Al₃GaPSb₃ (space group Cm) by PET-OMat-S (machine-learned potential) => shear modulus (Hill average) 31.01 GPa, Young's modulus (Hill average) 77.91 GPa, Poisson's ratio (Hill average) 0.256, Vickers hardness (empirical estimate) 4.683 GPa, longitudinal speed of sound in a polycrystal 4.795 km/s, transverse speed of sound in a polycrystal 2.745 km/s
Ru₃Cr₅ (space group P4/mmm) by MACE-MPA-0 (machine-learned potential) (remark: doubtful: the cell is unstable against strain in DFT) => shear modulus (Hill average) 93.02 GPa, Young's modulus (Hill average) 244.0 GPa, elastic constant C11 301.3 GPa, elastic constant C12 139.2 GPa, elastic constant C13 190.3 GPa, elastic constant C33 316.2 GPa
IrCuS₂ (space group P2₁/m) by PET-OMat-S (machine-learned potential) => shear modulus (Hill average) 32.03 GPa, Young's modulus (Hill average) 86.51 GPa, Poisson's ratio (Hill average) 0.350, longitudinal speed of sound in a polycrystal 4.424 km/s, transverse speed of sound in a polycrystal 2.123 km/s, elastic Debye temperature 267.8 K
half-Heusler GaPtTa by PET-OMAD-S (machine-learned potential) => shear modulus (Hill average) 66.23 GPa, Young's modulus (Hill average) 177.2 GPa, elastic constant C11 244.3 GPa, elastic constant C12 151.3 GPa, elastic constant C44 83.91 GPa, Poisson's ratio (Hill average) 0.338